Ni₂ZrGe₂ (P4/nmm, No. 129)
functional: r2SCAN
R at λ = 450 nm: 50 %
R at λ = 550 nm: 49 %
R at λ = 633 nm: 52 %
R at λ = 650 nm: 52 %

GaIn₂Ag₉ (P4/mmm, No. 123)
functional: r2SCAN
R at λ = 450 nm: 68 %
R at λ = 550 nm: 87 %
R at λ = 633 nm: 88 %
R at λ = 650 nm: 88 %

AlPdCoSc (F4̄3m, No. 216)
functional: r2SCAN
R at λ = 450 nm: 39 %
R at λ = 550 nm: 53 %
R at λ = 633 nm: 50 %
R at λ = 650 nm: 51 %

ZrHf₂Si (Cmcm, No. 63)
functional: r2SCAN
R at λ = 450 nm: 49 %
R at λ = 550 nm: 51 %
R at λ = 633 nm: 57 %
R at λ = 650 nm: 58 %

Pd8AlSn2 (Immm)
functional: r2SCAN
R at λ = 450 nm: 58 %
R at λ = 550 nm: 61 %
R at λ = 633 nm: 62 %
R at λ = 650 nm: 62 %

Ga₂Pt₉Sc (P4/mmm, No. 123)
functional: r2SCAN
R at λ = 450 nm: 66 %
R at λ = 550 nm: 61 %
R at λ = 633 nm: 54 %
R at λ = 650 nm: 53 %

Ni₂MgP (Pnma, No. 62)
functional: r2SCAN
R at λ = 450 nm: 43 %
R at λ = 550 nm: 48 %
R at λ = 633 nm: 50 %
R at λ = 650 nm: 51 %

TiPdPt6 (P4/mmm)
functional: r2SCAN
R at λ = 450 nm: 72 %
R at λ = 550 nm: 71 %
R at λ = 633 nm: 72 %
R at λ = 650 nm: 71 %

CuPt₂Pd₅ (I4/mmm, No. 139)
functional: r2SCAN
R at λ = 450 nm: 67 %
R at λ = 550 nm: 72 %
R at λ = 633 nm: 76 %
R at λ = 650 nm: 77 %

Mg8Rh (I4/mmm)
functional: r2SCAN
R at λ = 450 nm: 75 %
R at λ = 550 nm: 75 %
R at λ = 633 nm: 74 %
R at λ = 650 nm: 74 %

In₄Au₃Sr (P4/mmm, No. 123)
functional: r2SCAN
R at λ = 450 nm: 62 %
R at λ = 550 nm: 65 %
R at λ = 633 nm: 63 %
R at λ = 650 nm: 63 %

Ni₃La₇ (P6₃mc, No. 186)
functional: r2SCAN
R at λ = 450 nm: 57 %
R at λ = 550 nm: 65 %
R at λ = 633 nm: 64 %
R at λ = 650 nm: 64 %